Computed values

According to LDA, AgAuInSb [P3m1, no. 156] has a density of 10.33 g/cm³, an energy above competing phases of 35 meV/atom and a states at Fermi level of 0.32 per eV per atom.